Simulation summary

1. an O vacancy with added N near the interface of amorphous Al2O3 on amorphous InGaZnO4, 5.1 Å into the amorphous Al2O3 from interface 2: TASK (remark: one site in one model; a metastable level in HSE06; includes a wider rearrangement of the stack; an unsure charge correction; the same calculation in HSE06 missed its lab check) transition level above valence band of amorphous InGaZnO4 (+4/+3) 1.22 eV
2. an O vacancy near the interface of amorphous HfO2 on amorphous InGaZnO4, 1.4 Å into the amorphous InGaZnO4 from interface 1, at a site bonded to 1 Ga + 2 Zn: r2SCAN (remark: one site in one model; one charge is only metastable; includes a wider rearrangement of the stack; the carrier is trapped on other atoms nearby; not converged with the cell's size; a lower structure may be missing; the same calculation in HSE06 missed its lab check) transition level above valence band of amorphous InGaZnO4 (+2/+1) 4.11 eV
3. oxygen-vacancy–hydrogen complex near the amorphous SiO2/amorphous InGaZnO4 interface (model no. 2), in the amorphous SiO2, 0.4 Å away from interface 1: HISS (remark: one site in one model; the passivant doesn't stay bonded at the defect; includes a wider rearrangement of the stack; an unsure charge correction; its depth differs with its charge; the same calculation in HSE06 missed its lab check) transition level above valence band of amorphous InGaZnO4 (+3/+1) 2.48 eV